At the RPBE ΔSCF on r²SCAN+rVV10 geometries level, a surface Mo atom (bonded to 10 Mo, and to 2 C and Pt of the adsorbate; 0.1 Å above the adsorbate-free surface's top heavy atom) beside intact adsorbed Pt(MeCp)Me3 on bare Mo(110) (coverage 0.89 per nm²) (remark: its lab check passed, but had no case like this; partly dissociated, with a bond stretched by over 18%) shows a Mo 3d5/2 BE (vs. E_F, one-point calibration to experiment) of 227.95 eV and an E_B(Mo 3d5/2) − E_B(substrate Mo 3d5/2) of 0.06 eV.